Simulation summary

[HSE06] hcp Au (11-20) (P63/mmc, hexagonal), film thickness 4.3 Å (remark: doubtful): average DOS within approximately ±0.2 eV of the Fermi level = 0.253 states/eV per atom
[PET-MAD-S 1.6 (machine-learned potential)] Ir8Pd (I4/mmm): wavenumber of the lowest-lying optical phonon at the Brillouin zone centre (negative if imaginary) = 97.12 1/cm